According to DFT-PBEsol, the (101) surface of tetragonal TlS in I4/mcm (7.7 Å film) has an electron affinity of 3.86 eV.

According to DFT-PBEsol, In substituting for B (site 2 of 3) in AlB5N6 in C2 (1 in 20) (remark: doubtful: the cell isn't fully relaxed) has a substitution energy of 5.92 eV.